DFT results

We ran GGA-PBEsol on MgGeSnS3 in P3m1 and found that its formation enthalpy is -0.70 eV/atom.
We ran TPSS on ScCo2ZnGe2 in P-3m1 (remark: doubtful: it includes the strain energy of another functional's geometry) and found that its formation enthalpy is -0.45 eV/atom.
We ran MS2 on Ba2PbV6O18 in C222 (remark: doubtful: it includes the strain energy of another functional's geometry) and found that its formation enthalpy is -2.51 eV/atom.
We ran GGA-PBEsol on GaAl3Sb3P in R3m and found that its formation enthalpy is -0.18 eV/atom.
We ran r²SCAN on Pt2NaKRb2C4 in Cm and found that its formation enthalpy is -0.17 eV/atom.
When BiLi2Cs in Pmmn is calculated with GGA-PBEsol, the formation enthalpy is -0.52 eV/atom.
We ran r²SCAN on SnGe6Pb in R3m and found that its formation enthalpy is 0.15 eV/atom.
When Cs6OTe2 in P-3m1 is calculated with GGA-PBEsol, the formation enthalpy is -1.07 eV/atom.
When PdNiGeSi in Pmn21 is calculated with SCAN (remark: doubtful: it includes the strain energy of another functional's geometry), the formation enthalpy is -0.45 eV/atom.
We ran rVV10 on Al4SeS5 in Cm and found that its formation enthalpy is -1.14 eV/atom.
When C3Si2 in I4_1/amd is calculated with optB88-vdW, the formation enthalpy is 0.65 eV/atom.
When Na2Ti2O5 in C2/m is calculated with WC (remark: doubtful: it includes the strain energy of another functional's geometry), the formation enthalpy is -2.68 eV/atom. In experiments on Na2Ti2O5 (orthorhombic), the formation enthalpy is -2539.7 kJ/mol (298.15 K).
We ran SOGGA on AlGa4AsSb4 in R3m (remark: doubtful: it includes the strain energy of another functional's geometry) and found that its formation enthalpy is -0.09 eV/atom.
We ran RPA@PBEsol on MnVSi2 in F-43m (remark: doubtful: it includes the strain energy of another functional's geometry) and found that its formation enthalpy is 0.02 eV/atom.
When PtS6F2 in C2/m is calculated with optB88-vdW, the formation enthalpy is -0.63 eV/atom.
When IrCsS2 in P-3m1 is calculated with PET-MAD-S 1.6 (machine-learned potential), the formation enthalpy is -0.81 eV/atom.